Sc4InSnC2 (space group P-6m2, no. 187) by PBEsol => V/N 17.9 Å³/atom
MnO2 (space group Pnnm, no. 58) by PBEsol => longest center-to-vertex distance in the Mn coordination polyhedron 1.877 angstrom